First-principles data

r2SCAN on r2SCAN+rVV10 geometries run on 2H-MoSe2 (P63/mmc) substitutionally doped with silicon to 6.7×10²⁰ cm⁻³ (2.08% of the selenium sites), bulk layered crystal, periodic array of neutral dopants, at the undoped r2SCAN+rVV10 lattice, no spin-orbit coupling (remark: not checked against measurements) finished: energy of the conduction valley at 0.25 of the way from K to H relative to the band edge in the undoped host = 0.179 eV, change on doping in the energy of the conduction valley at 0.25 of the way from K to H relative to the band edge = -0.018 eV, K valley depth below the valence band maximum (undoped host) = 0.323 eV, change on doping in the depth of the valence valley at K below the valence band edge = -0.110 eV